Computed values

According to HISS, chlorine incorporated in place of oxygen in an amorphous Ga-Zn-O network (Ga-to-Zn ratio of 1 to 2) (O site originally coordinated by Ga (1.92 Å) and three Zn (1.96, 1.99 and 2.09 Å)) (remark: a learned potential made the glass; not checked against measurements; one site in one model; includes a lasting rearrangement of the glass) has a Fermi level, counted upwards from the conduction band minimum, at which the ion takes two electrons and parts into a neutral O vacancy and a distant ion (charge +1) of -0.14 eV. According to HSE06 hybrid DFT, substitutional F at the O site in a-InGaZnO with In:Ga:Zn = 2:1:2 (O site originally coordinated by two Ga at 1.78 and 1.91 Å and one In at 2.15 Å) (remark: a learned potential made the glass; not checked against measurements; one site in one model) has a Fermi level, counted upwards from the conduction band minimum, at which the ion takes two electrons and parts into a neutral O vacancy and a distant ion (charge +1) of 0.67 eV. At the HSE06 (relaxed in HSE06) level, fluorine incorporated in place of oxygen in an amorphous In-Ga-O network (In-to-Ga ratio of 2 to 1) (first coordination shell of the O site before defect formation: Ga 1.85 Å, In 2.17 Å, In 2.18 Å, Ga 2.23 Å) (remark: a learned potential made the glass; not checked against measurements; one site in one model) shows a Fermi level, counted upwards from the conduction band minimum, at which the ion takes two electrons and parts into a neutral O vacancy and a distant ion (charge +1) of 0.76 eV. At the HISS level, F on O's site in amorphous InGaZnO4 (at an O site originally bonded to Ga at 1.84 Å, Zn at 1.96 Å, In at 2.19 Å) (remark: a learned potential made the glass; not checked against measurements; one site in one model) shows a Fermi level, counted upwards from the conduction band minimum, at which the ion takes two electrons and parts into a neutral O vacancy and a distant ion (charge +1) of 0.54 eV. At the r2SCAN meta-GGA level, chlorine incorporated in place of oxygen in an amorphous In-Zn-O network (In-to-Zn ratio of 5 to 1) (averaged over sites) (remark: a learned potential made the glass; not checked against measurements; the sites that gave a value needn't be typical; some of the neutral vacancies are shallow in r2SCAN, and may ionise in a larger cell) shows a Fermi level, counted upwards from the conduction band minimum, at which the ion takes two electrons and parts into a neutral O vacancy and a distant ion (charge +1) of 1.36 eV. At the HSE06 hybrid DFT level, substitutional F at the O site in a-InGaZnO with In:Ga:Zn = 3:2:1 (O site, first shell in the undefected cell: 2 Ga at 1.85, 1.97 Å + 2 In at 2.25, 2.63 Å) (remark: a learned potential made the glass; not checked against measurements; one site in one model) shows a Fermi level, counted upwards from the conduction band minimum, at which the ion takes two electrons and parts into a neutral O vacancy and a distant ion (charge +1) of 0.58 eV. According to DD-PBE0, F on O's site in amorphous In-Zn oxide (In:Zn = 1:5) (at an O site originally bonded to Zn at 2.00 Å, Zn at 2.11 Å, In at 2.15 Å, In at 2.21 Å) (remark: a learned potential made the glass; not checked against measurements; one site in one model) has a Fermi level, counted upwards from the conduction band minimum, at which the ion takes two electrons and parts into a neutral O vacancy and a distant ion (charge +1) of 0.36 eV. At the HSE06 hybrid DFT level, fluorine incorporated in place of oxygen in an amorphous In-Ga-O network (In-to-Ga ratio of 3 to 1) (O site, first shell in the undefected cell: 2 Ga at 1.89, 1.98 Å + 2 In at 2.15, 2.45 Å) (remark: a learned potential made the glass; not checked against measurements; one site in one model; includes a lasting rearrangement of the glass) shows a Fermi level, counted upwards from the conduction band minimum, at which the ion takes two electrons and parts into a neutral O vacancy and a distant ion (charge +1) of 1.12 eV. According to r2SCAN meta-GGA, substitutional F at the O site in a-InGaZnO with In:Ga:Zn = 2:1:1 (O site originally coordinated by Zn (1.98 Å) and three In (2.07, 2.15 and 2.28 Å)) (remark: a learned potential made the glass; not checked against measurements; one site in one model) has a Fermi level, counted upwards from the conduction band minimum, at which the ion takes two electrons and parts into a neutral O vacancy and a distant ion (charge +1) of 0.69 eV. At the HSE06 (relaxed in HSE06) level, chlorine incorporated in place of oxygen in an amorphous Ga-Zn-O network (Ga-to-Zn ratio of 5 to 1) (O site, first coordination shell in the undefected structure: 3 Ga at 1.84, 1.92, 1.96 Å) (remark: a learned potential made the glass; not checked against measurements; one site in one model) shows a Fermi level, counted upwards from the conduction band minimum, at which the ion takes two electrons and parts into a neutral O vacancy and a distant ion (charge +1) of 0.14 eV. According to r2SCAN meta-GGA, substitutional F at the O site in a-InGaZnO with In:Ga:Zn = 1:2:1 (O site originally coordinated by two Ga at 1.85 and 1.86 Å and one In at 2.22 Å) (remark: a learned potential made the glass; not checked against measurements; one site in one model) has a Fermi level, counted upwards from the conduction band minimum, at which the ion takes two electrons and parts into a neutral O vacancy and a distant ion (charge +1) of 0.91 eV. According to HISS, F on O's site in amorphous In-Ga oxide (In:Ga = 1:2) (at an O site originally bonded to Ga at 1.84 Å, Ga at 1.88 Å, In at 2.17 Å) (remark: a learned potential made the glass; not checked against measurements; one site in one model) has a Fermi level, counted upwards from the conduction band minimum, at which the ion takes two electrons and parts into a neutral O vacancy and a distant ion (charge +1) of 0.15 eV. At the HSE06 hybrid DFT level, substitutional Cl at the O site in a-InGaZnO with In:Ga:Zn = 1:3:2 (O site, original bond lengths Ga–O 1.84 Å, Zn–O 1.98 Å, Ga–O 2.01 Å, Zn–O 2.16 Å) (remark: a learned potential made the glass; not checked against measurements; one site in one model; a lower form of another sort isn't counted) shows a Fermi level, counted upwards from the conduction band minimum, at which the ion takes two electrons and parts into a neutral O vacancy and a distant ion (charge +1) of 0.04 eV. According to HISS, substitutional Cl at the O site in a-InGaZnO with In:Ga:Zn = 10:1:1 (O site, first coordination shell in the undefected structure: 3 In at 2.01, 2.12, 2.14 Å) (remark: a learned potential made the glass; not checked against measurements; one site in one model; includes a lasting rearrangement of the glass) has a Fermi level, counted upwards from the conduction band minimum, at which the ion takes two electrons and parts into a neutral O vacancy and a distant ion (charge +1) of 0.19 eV. At the DD-PBE0 level, substitutional Cl at the O site in a-InGaZnO with In:Ga:Zn = 1:1:4 (oxygen site, nearest neighbors in the defect-free cell: Ga 1.84 Å, Zn 1.99 Å, In 2.18 Å, Zn 2.25 Å) (remark: a learned potential made the glass; not checked against measurements; one site in one model) shows a Fermi level, counted upwards from the conduction band minimum, at which the ion takes two electrons and parts into a neutral O vacancy and a distant ion (charge +1) of -0.21 eV. According to HSE06 hybrid DFT, fluorine incorporated in place of oxygen in an amorphous In-Ga-O network (In-to-Ga ratio of 1 to 1) (O site, first shell in the undefected cell: 2 Ga at 1.98, 2.04 Å + 2 In at 2.16, 2.54 Å) (remark: a learned potential made the glass; not checked against measurements; one site in one model) has a Fermi level, counted upwards from the conduction band minimum, at which the ion takes two electrons and parts into a neutral O vacancy and a distant ion (charge +1) of 0.88 eV. At the HSE06 (relaxed in HSE06) level, fluorine incorporated in place of oxygen in an amorphous In-Ga-O network (In-to-Ga ratio of 1 to 5) (O site, first coordination shell in the undefected structure: 3 Ga at 1.84, 1.90, 1.98 Å) (remark: a learned potential made the glass; not checked against measurements; one site in one model) shows a Fermi level, counted upwards from the conduction band minimum, at which the ion takes two electrons and parts into a neutral O vacancy and a distant ion (charge +1) of 0.44 eV.